Calculated properties

InGaZnO₄ (amorphous, low density, 5.53 g/cm³), O atom (bonded to 2 In, 1 Ga and 1 Zn; 3.94 Å from the defect) at an O vacancy holding one H (charge -1; as H on metal; the missing O was bonded to 2 In and 1 Ga; nearest metals Ga at 2.0 Å, In at 2.6 Å, In at 2.9 Å, Ga at 2.9 Å and Zn at 3.3 Å) | HSE06 on r²SCAN geometries (remark: such values missed their lab check; a learned potential made the glass; metals trap two of the electrons, and in HSE06 such forms are almost never as stable as charge +1) | ¹⁷O QCC (C_Q) 2.49 MHz